With DFT (PBEsol), we obtain for a neutral iron vacancy (site 3 of 4) in Ta2NbFe8Ga (P3m1) (36-atom cell, from the pure elements) (remark: doubtful: the cell isn't fully relaxed) an energy of formation of 1.72 eV.
Calculations on a neutral N vacancy (next to 3 Hf and 3 In) in Sc2InHf2N5 (C2/m) (30-atom cell, from the pure elements) with DFT (PBEsol) yield an energy of formation of 2.22 eV.
Calculations on neutral antisite calcium on the zirconium sublattice in CaZrF6 (Cmme) (32-atom cell, from the pure elements) with DFT (PBEsol) (remark: doubtful: the cell's symmetry or starting geometry may have kept it from a lower structure) yield an energy of formation of 8.81 eV.
Calculations on a neutral native rhodium interstitial in Mg2RhGa (P63/mmc) (32-atom cell, from the pure elements) with MS-B86bl (remark: doubtful: it includes the strain energy of another functional's geometry) yield an energy of formation of -1.46 eV.
Calculations on neutral antisite magnesium on the barium sublattice (13-fold site) in Ba4MgIn (P4/mmm) (24-atom cell, from the pure elements) with PET-OMAD-S (machine-learned potential) yield an energy of formation of 0.70 eV.
With r2SCAN meta-GGA, we obtain for a neutral cobalt vacancy in Y2RhCoC (P4/mmm) (30-atom cell, from the pure elements) an energy of formation of 2.85 eV.
Calculations on a neutral native silver interstitial in SrAg2BiF8 (P-1) (36-atom cell, from the pure elements) with r²SCAN+SOC (remark: doubtful: it includes the strain energy of another functional's geometry) yield an energy of formation of 0.20 eV.
Calculations on a neutral selenium vacancy (site 5 of 5) in TiSn4Se10 (P-3m1) (45-atom cell, from the pure elements) with PET-OMat-S (machine-learned potential) (remark: doubtful: it includes the strain energy of another functional's geometry) yield an energy of formation of 0.93 eV.